At the PBE level, a neutral Ti-on-Sr antisite (site 1 of 2) in BaSr2Ti2SnO9 [P3m1] (30-atom cell) shows a mean outward NN displacement Δr around the defect of -0.010 Å and a largest atomic shift in the host crystal of 0.475 Å.
According to r2SCAN+D3(BJ), a neutral Sn-on-Ge antisite in SnGeS4 [P3m1] (24-atom cell) has a mean outward NN displacement Δr around the defect of 0.097 Å and a largest atomic shift in the host crystal of 0.099 Å.
At the LDA level, a neutral Mo vacancy defect in WMo$_2$Si$_6$ [C222] (36-atom cell) shows a mean outward NN displacement Δr around the defect of -0.071 Å and a largest atomic shift in the host crystal of 0.112 Å.
According to PBE, a neutral Mo-on-Ti antisite in TiMoN2 [P-6m2] (36-atom cell) has a mean outward NN displacement Δr around the defect of -0.004 Å and a largest atomic shift in the host crystal of 0.025 Å.
According to PBE, a neutral Ga-on-Sb antisite (next to 3 Ga and 1 In) in InGa2PSb2 [P3m1] (24-atom cell) has a mean outward NN displacement Δr around the defect of -0.154 Å and a largest atomic shift in the host crystal of 0.252 Å.
At the PBEsol level, a neutral Ru vacancy in RuIn2 [Fddd] (24-atom cell) shows a mean outward NN displacement Δr around the defect of -0.012 Å and a largest atomic shift in the host crystal of 0.068 Å.
According to PBEsol, a neutral Ga vacancy defect in Be$_4$ReGa [F$\bar{4}$3m] (24-atom cell) has a mean outward NN displacement Δr around the defect of -0.005 Å and a largest atomic shift in the host crystal of 0.115 Å.
According to PBE, a neutral O vacancy (site 4 of 4) in MgZn5O6 [R3] (24-atom cell) has a mean outward NN displacement Δr around the defect of -0.192 Å and a largest atomic shift in the host crystal of 0.253 Å.
At the r²SCAN level, a neutral O vacancy defect (site 2 of 6) in Al$_3$GaO$_6$ [Cm] (30-atom cell) shows a mean outward NN displacement Δr around the defect of -0.128 Å and a largest atomic shift in the host crystal of 0.181 Å.
According to PBEsol, a neutral Pt vacancy defect in Ir$_2$PtPdSi$_4$ [Pm] (32-atom cell) has a mean outward NN displacement Δr around the defect of -0.074 Å and a largest atomic shift in the host crystal of 0.247 Å.
According to PBEsol, a neutral Ca vacancy defect in CaSrF$_4$ [R$\bar{3}$m] (24-atom cell) has a mean outward NN displacement Δr around the defect of 0.186 Å and a largest atomic shift in the host crystal of 0.200 Å.
According to PBE+D3(BJ), a neutral S vacancy defect in 2H-MoS$_2$ [P6$_3$/mmc] (under +1.5% of biaxial strain in the (0001) plane, 24-atom cell) has a mean outward NN displacement Δr around the defect of -0.022 Å and a largest atomic shift in the host crystal of 0.039 Å.